CCl⁺ + N dissociation pathway of isolated ClCN⁺, parent molecule: cyanogen chloride by ωB97M-V//ωB97X-D3(BJ) (remark: not checked against measurements) → 0 K dissociation energy 4.60 eV
the gas-phase dissociation InMe(dmae)⁺ → InMe⁺ + dmae, dmae: 2-dimethylaminoethoxo by ωB97M-V//ωB97X-D3(BJ) (remark: not checked against measurements) → 0 K dissociation energy 4.33 eV
the gas-phase dissociation NbCl4(NHMe)⁻ → NbCl3(NHMe)⁻ + Cl by ωB97M-V//ωB97X-D3(BJ) (remark: not checked against measurements) → 0 K dissociation energy 4.12 eV
gas-phase elimination of an atomic oxygen anion from RuOCl3⁻ to leave RuCl3 by ωB97M-V//ωB97X-D3(BJ) (remark: not checked against measurements; unsure, as CCSD(T) disagrees) → 0 K dissociation energy 6.51 eV
the gas-phase dissociation Se(NMe2)(OH)⁻ → Se(OH)⁻ + NMe2 by ωB97M-V//ωB97X-D3(BJ) (remark: not checked against measurements) → 0 K dissociation energy 0.71 eV
the gas-phase dissociation CH3I⁺ → CH3 + I⁺ by ωB97M-V//ωB97X-D3(BJ) (remark: not checked against measurements) → 0 K dissociation energy 3.33 eV
the gas-phase dissociation MnS2⁺ (rearranged) → MnS⁺ + S by ωB97M-V//ωB97X-D3(BJ) (remark: not checked against measurements; unsure, as CCSD(T) disagrees; spin-contaminated) → 0 K dissociation energy 2.97 eV
gas-phase dissociation RhMe(CO)4⁻ → Rh(CO)4 + CH3⁻ by ωB97M-V//ωB97X-D3(BJ) (remark: not checked against measurements; the ion is at best metastable) → 0 K dissociation energy 2.45 eV
removal of one neutral bromine atom from MnBr(CO)5⁺ in vacuum to leave Mn(CO)5⁺ by ωB97M-V//ωB97X-D3(BJ) (remark: not checked against measurements; far from the other functionals; the double hybrid and the other functionals disagree; a ground state's spin is unsure) → 0 K dissociation energy 1.70 eV
gas-phase dissociation ZnEtCl⁻ → ZnCl⁻ + C2H5 by ωB97M-V//ωB97X-D3(BJ) (remark: not checked against measurements) → 0 K dissociation energy 0.99 eV
gas-phase dissociation Zr(MeCp)Me(OMe)⁺ → Zr(MeCp)(OMe) + CH3⁺ by ωB97M-V//ωB97X-D3(BJ) (remark: not checked against measurements) → 0 K dissociation energy 7.07 eV
IF$_5$⁺ + F dissociation pathway of isolated IF$_6$⁺ by ωB97M-V//ωB97X-D3(BJ) (remark: not checked against measurements; unsure, as CCSD(T) disagrees) → 0 K dissociation energy 3.20 eV
gas-phase fragmentation of the LaFCl$_2$⁻ anion to F⁻ and neutral LaCl$_2$ by ωB97M-V//ωB97X-D3(BJ) (remark: not checked against measurements) → 0 K dissociation energy 4.64 eV
gas-phase dissociation BMe2(NEt2)⁺ → BMe2⁺ + NEt2 by ωB97M-V//ωB97X-D3(BJ) (remark: not checked against measurements) → 0 K dissociation energy 2.95 eV
the gas-phase dissociation i-C3F7I⁻ → CF3CFI + CF3⁻, parent molecule: heptafluoro-2-iodopropane by ωB97M-V//ωB97X-D3(BJ) (remark: not checked against measurements) → 0 K dissociation energy 3.76 eV
gas-phase dissociation InMe(OEt)⁺ → InMe + OEt⁺ (rearranged) by ωB97M-V//ωB97X-D3(BJ) (remark: not checked against measurements) → 0 K dissociation energy 1.66 eV
OsH$_3$⁺ + H dissociation pathway of isolated OsH$_4$⁺ by ωB97M-V//ωB97X-D3(BJ) (remark: not checked against measurements) → 0 K dissociation energy 2.90 eV
cleavage of free RuOI$_2$⁺ into RuOI and I with the charge retained on the I fragment by ωB97M-V//ωB97X-D3(BJ) (remark: not checked against measurements; includes a large, rough spin-orbit shift; a ground state's spin is unsure) → 0 K dissociation energy 3.52 eV
gas-phase dissociation SiHEt2⁺ → SiHEt⁺ + C2H5 by ωB97M-V//ωB97X-D3(BJ) (remark: not checked against measurements) → 0 K dissociation energy 4.15 eV
gas-phase dissociation BCl2(NHtBu)⁺ → BCl(NHtBu) + Cl⁺ by ωB97M-V//ωB97X-D3(BJ) (remark: not checked against measurements) → 0 K dissociation energy 8.86 eV
GeH$_2$I⁺ + H dissociation pathway of isolated GeH$_3$I⁺ by ωB97M-V//ωB97X-D3(BJ) (remark: not checked against measurements) → 0 K dissociation energy 1.87 eV
gas-phase dissociation 4-MeC6H4NH2⁺ → C7H7⁺ (SMILES Cc1cc[c]cc1) + NH2, parent molecule: 4-methylaniline by ωB97M-V//ωB97X-D3(BJ) (remark: not checked against measurements) → 0 K dissociation energy 5.16 eV
gas-phase dissociation MoCpCl(CO)⁺ → MoCp(CO) + Cl⁺ by ωB97M-V//ωB97X-D3(BJ) (remark: not checked against measurements; a ground state's spin is unsure) → 0 K dissociation energy 10.62 eV
cleavage of free GeCl$_3$(NiPr$_2$)⁺ into GeCl$_2$(NiPr$_2$) and Cl with the charge retained on the Cl fragment by ωB97M-V//ωB97X-D3(BJ) (remark: not checked against measurements) → 0 K dissociation energy 8.69 eV